Computed values

DFT (r2SCAN) run on CsTi4Cu2Bi2 (P4/mmm) finished: spin polarisation of the current, negative for the minority spin = 0.0 %, lowest plasma frequency of any direction = 0.31 eV, highest plasma frequency of any direction = 2.98 eV, resistivity times mean free path = 31.2 10⁻¹⁶ Ω m², resistivity times mean free path, along the best axis = 21.1 10⁻¹⁶ Ω m², resistivity times mean free path, along the worst axis = 807.0 10⁻¹⁶ Ω m²
r2SCAN+rVV10 run on monoclinic NdYSbTe₃ (Pm) finished: spin polarisation of the current, negative for the minority spin = 0.0 %, root-mean-square Fermi velocity = 12.90 10⁵ m/s, lowest plasma frequency of any direction = 0.59 eV, resistivity times mean free path = 33.2 10⁻¹⁶ Ω m², resistivity times mean free path, along the best axis = 22.2 10⁻¹⁶ Ω m², highest plasma frequency of any direction = 5.41 eV
r2SCAN+rVV10 run on rhombohedral KCu₄As₂ (R3̄m) finished: spin polarisation of the current, negative for the minority spin = 0.0 %, root-mean-square Fermi velocity = 6.33 10⁵ m/s, lowest plasma frequency of any direction = 0.42 eV, resistivity times mean free path = 20.7 10⁻¹⁶ Ω m², resistivity times mean free path, along the best axis = 13.9 10⁻¹⁶ Ω m², highest plasma frequency of any direction = 4.96 eV
DFT (r2SCAN) run on cubic Mo₃Re (Fm3̄m) finished: spin polarisation of the current, negative for the minority spin = 0.0 %